When V<sub>3</sub>LiO<sub>4</sub> in R-3m, no. 166 is calculated with r2SCAN, the mean surface energy of the equilibrium shape is 1.17 J/m², the flatness of the equilibrium shape is 1.36, the elongation of the equilibrium shape is 1, the sphericity of the equilibrium shape is 0.83 and the formation energy of a 5 nm particle is -2.270 eV per atom.